Computed values

Crystal, Case, Theory, Remark, Length of the Si–O bond to the leaving group [angstrom]
the second intermediate in the aqueous cleavage of the Si-O bond of Si(OH)3-OSiH3 (a cluster model of SiO2) by H3PO4, "6 further explicit waters, etchant at 1 mol/L, associative path; at this point: adduct", B3LYP-D4/C-PCM, a structure keeps a stray imaginary mode, 1.868